## BaYPt4 (F-43m, no. 216)
r²SCAN-L results
V/N: 20.3 Å³/atom

## SnGeTe4 (P-42c, no. 112)
PBEsol results
calculated Eg: 0.00 eV

## Mo2ZrSnS8 (Amm2)
HSE06+D3(BJ) results
total magnetic moment per atom: 0.06 μB per atom

## TaMoC2 (P-6m2)
r2SCAN results
formation energy from the elements: -0.26 eV atom⁻¹

## CsScMgF6 (P312, no. 149)
SevenNet-0 (machine-learned potential) results
lowest zone-centre optic mode frequency (negative when imaginary): 54.65 1/cm

## C7H7FO4 (P-1, no. 2)
r²SCAN+D3(BJ) results
remark: doubtful
electron effective mass m*: 4.13 mₑ

## Sc3SnN2 (P63/mmc), at 6 GPa
PBEsol results
electronic density of states near the Fermi level (within about 0.4 eV): 0.236 states/eV per atom

## In2Ga3N4Sb (R3m)
r2SCAN results
calculated density: 6.171 g/cc
average nearest-neighbor distance ⟨dNN⟩: 2.072 Å
cell length a: 3.327 Å
lattice parameter c: 51.91 Å
mean bond length between the N site and its 4 nearest neighbours: 2.060 Å

## NbSnS2Se2 (P-3m1, no. 164), biaxially strained by +1% in the (0001) plane, cell otherwise fixed
r2SCAN results
electronic density of states near the Fermi level (within about 0.2 eV): 0.373 states/eV per atom

## Ge4SeTe3 (Pmc21), +3% biaxial strain in the (001) plane
HSE06 results
calculated min. direct gap: 0.865 eV

## C4H6N2Se3 (P2_1/c, no. 14), lattice parameters set to C4H6N2S3 values
mBEEF results
electron effective mass m*: 2.11 mₑ

## MoTeSe (Pmn2_1, no. 31)
LDA results
V/N: 20.6 Å³/atom

## CsHg2InTe4 (I222)
PBEsol results
S-wave velocity of the polycrystalline material: 1.052 km s⁻¹
Debye characteristic temperature from elastic data: 103.2 K

## Co2Ge3Si (Aem2, no. 39)
r2SCAN results
calculated density: 7.384 g/cc
average nearest-neighbor distance ⟨dNN⟩: 2.402 Å
cell length a: 5.527 Å
unit cell dimension b: 10.74 Å
lattice parameter c: 5.514 Å
mean bond length between the Co site and its 9 nearest neighbours: 2.430 Å

## Ca2OsBiO6 (R-3, no. 148)
MACE-MPA-0 (machine-learned potential) results
elastic constant C44: 45.68 GPa
Hill-averaged Poisson ratio: 0.325
longitudinal sound speed in the polycrystalline material: 5.123 km s⁻¹
S-wave velocity of the polycrystalline material: 2.610 km s⁻¹
Debye characteristic temperature from elastic data: 361.5 K

## V2Fe3Sn3 (Pmmm, no. 47), lattice parameters set to Mn2Fe3Sn3 values
r2SCAN results
total magnetic moment per atom: 0.96 μB per atom